Calculated properties

When nitrogen diffusing along a symmetric Σ3 (112)[1-10] tilt boundary in FCC rhodium is calculated with PBEsol (remark: the same calculation in r2SCAN missed its lab check), the relative stability of substitutional N (energy above the lowest-energy N state there) is 1.19 eV and the ΔE(N_i) relative to the most stable N state there is 0.00 eV.